Q: What does DFT-PBEsol give for a 2D slab of Mo1 Nb1 Te4 (strained +1% along both in-plane axes)?
A: The electron work function is 4.92 eV.

Task: estimate the revPBE result for a 2D slab of Sn1 Te4 Zr1 (strained +1% along both in-plane axes).
Answer: electron work function 5.26 eV

Task: estimate the WC result for a 2D slab of Se4 Sn1 V1 (uniaxial ΔL/L0 = +1% along the in-plane direction orthogonal to a shortest lattice vector).
Answer: electron work function 5.66 eV

Q: What does DFT-HSE06 give for a sheet of SnSTe (remark: doubtful: this k-mesh is coarse for a metal)?
A: The electron work function is 5.73 eV.

Q: What does HSE03 give for a 2D slab of manganese(II) telluride (MnTe) (remark: not the ground state; doubtful: this k-mesh is coarse for a metal)?
A: The electron work function is 4.52 eV.

Task: estimate the DFT (LDA) result for a 2D slab of manganese(II) selenide (MnSe) (fixed FeSe cell).
Answer: electron work function 4.71 eV

Q: What does DFT-r2SCAN give for a 2D slab of ordered NbSe1.5S0.5?
A: The electron work function is 5.77 eV.

Q: What does revPBE give for a 2D slab of S4 V1 Zr1?
A: The electron work function is 5.68 eV.